Computed values

Task: estimate the r²SCAN result for the ZnCu3Ni4(100) surface [I4/mmm, No. 139] (7.9 Å thick film).
Answer: average nearest-neighbor distance 2.408 Å, distance between the top and bottom atomic planes of the slab 6.407 Å and shortest nearest-neighbor distance 2.395 Å

Task: estimate the vdW-DF3-opt1 result for In4Pd5Hf [P4/mmm, No. 123].
Answer: average DOS within approximately ±0.2 eV of the Fermi level 0.362 states/eV per atom

Task: estimate the HSE06 result for the Cu4NiCo(11-20) surface [P3m1, No. 156] (7.5 Å thick film) (remark: doubtful).
Answer: work function Φ 4.29 eV

Q: What does HSEsol give for the (010) surface of TlF3 [Pnma] (10.6 Å film)?
A: The computed minimum direct band gap is 3.463 eV.

Q: What does N12 give for the Zr2La2O5Te2(101) surface [I4/mmm, No. 139] (8.1 Å thick film)?
A: The electron affinity (EA) is 2.14 eV.

Q: What does HISS give for SnGeTe2 [Cm, No. 8]?
A: The computed minimum direct band gap is 0.401 eV.

Q: What does HSE06 give for neutral antisite Si on the As sublattice (Si_As) in SnCd2SiAs4 [I-42m, No. 121] (32-atom simulation cell)?
A: The average DOS within approximately ±0.4 eV of the Fermi level is 0.163 states/eV per atom.

Task: estimate the r²SCAN result for In2AuAg3MgCa [Cm, No. 8].
Answer: average DOS within approximately ±0.4 eV of the Fermi level 0.316 states/eV per atom and formation energy referenced to the R-3m phases of CaMgAu4In2 and CaMgAg4In2 2.550 meV per atom

Q: What does PBEsol give for the PdRuYLa(110) surface [F-43m, No. 216] (7.4 Å thick film)?
A: The average DOS within approximately ±0.2 eV of the Fermi level is 0.636 states/eV per atom.

Task: estimate the r2SCAN+D3(BJ)-ATM+SOC result for B on the C site (B_C) (site 2 of 2) in AuTa4C3 [P6_3/mmc, No. 194] (B doping level: 16.7%).
Answer: average DOS within approximately ±0.4 eV of the Fermi level 0.378 states/eV per atom

Q: What does r²SCAN give for the AlAg2Sc2(110) surface [Cmmm, No. 65] (4.2 Å thick film)?
A: The average nearest-neighbor distance is 2.845 Å, the distance between the top and bottom atomic planes of the slab is 2.932 Å and the shortest nearest-neighbor distance is 2.839 Å.

Q: What does PBEsol give for Al2Ni3PdHf2 [P3m1, No. 156]?
A: The computed band gap is 0.00 eV.